Calculated properties

## tetragonal (P42/nmc) HfO2 with Gd on 12.5% of the cation sites, Ce on 6.25% of the cation sites and compensating vacancies on 3.12% of the O sites, stress-free, one quasi-random Hf26Gd4Ce2O62 cell
DFT (r2SCAN) results
remark: the same calculation in r2SCAN+rVV10 missed its lab check; the polar phase is strongly distorted; the tetragonal cell is distorted, and is tetragonal only on average
energy above the polar orthorhombic phase (Pca2_1): -11.2 meV per formula unit